Computed values

## hydroxylated (-111) surface of monoclinic HfO2 with 2.3 terminal OH/nm² and 2.3 bridging OH/nm², band of the bend of SiH bonded to Hf and two O (mixed with the antisymmetric Hf-O stretch of O bonded to three Hf and Si; wag of H bonded to Hf and Si; one mode per cell) at the reacting site after the step O-H* + SiH3(NSi2H6) → O-SiH3* + disilazane, cell area 1.3 nm²
rev-vdW-DF2 results
remark: such values missed their lab check in r2SCAN+rVV10; the product may have lower forms; less sure, as it couples to atoms that were held
harmonic vibrational frequency: 648 cm^-1